rSCAN gives cubic VCo3Se4 [No. 215] a formation energy per atom of -0.33 eV/atom. GGA-PBEsol predicts that hexagonal CaMgGe [No. 194] has a minimum optical phonon frequency ω_min at the Γ point (imaginary modes negative) of -81.73 cm^-1. MACE-MPA-0 (machine-learned potential) predicts that tetragonal FeCd2Ag [No. 123] has a minimum optical phonon frequency ω_min at the Γ point (imaginary modes negative) of 65.48 cm^-1. GGA-PBEsol gives monoclinic BaNb2O6 [No. 12] (remark: doubtful) a hole effective mass (harmonic mean over directions) of 1.331 m₀.